Task: estimate the HSEsol result for a nanosheet of CdF₂ (uniaxial strain of +0.8% parallel to the shortest primitive vector).
Answer: computed smallest valence-to-conduction band gap at the same k-point 5.816 eV

Q: What does GW (G0W0@PBE) give for LaSbSc₂O₆ (R32)?
A: The computed smallest valence-to-conduction band gap at the same k-point is 1.757 eV.

Task: estimate the GW (G0W0@PBE) result for CuAu-ordered AlGaAs2 (P-4m2) (-0.5% uniaxial strain along [100]).
Answer: computed smallest valence-to-conduction band gap at the same k-point 1.936 eV

Q: What does GGA-PBEsol give for beta-Sn₃N₄ (P6₃/m) (remark: doubtful: the gap is so narrow that the bands may be crossed or inverted)?
A: The computed smallest valence-to-conduction band gap at the same k-point is 0.127 eV.
As measured, Sn3N4 (γ, spinel, Fd-3m) has a band gap of 1.6 eV (direct, approximate).